GGA-PBEsol run on InSb (Cmcm, no. 63), at 1 GPa finished: power reflection coefficient at 589 nm = 77.93 %, real refractive index (589 nm) = 2.913, imaginary part of the refractive index at 589 nm = 6.123, real refractive index (193 nm) = 0.531, imaginary part of the refractive index at 193 nm = 2.202; vs experiment: InSb (F-43m) at ambient pressure: refractive index 3.96 (298 K)
r²SCAN run on In2AlP3 (C2/m, no. 12), ε_biax = +2.25% in the (001) plane finished: power reflection coefficient at 589 nm = 51.19 %, real refractive index (589 nm) = 4.004, imaginary part of the refractive index at 589 nm = 2.787, real refractive index (193 nm) = 1.081, imaginary part of the refractive index at 193 nm = 2.455